Simulation summary

According to HSE06-D3(BJ)//r²SCAN+rVV10 with a CCSD(T) cluster correction, the reaction BH2* → BH* + H* (decomposition of an adsorbed fragment; the group's H moves to a surface C atom that is two bonds from its site) at two neighbouring top atoms (C-BH2 and bare C) on otherwise H-covered diamond(111) (0.88 nm² cell) (remark: not checked against measurements) has a reaction energy of 0.03 eV.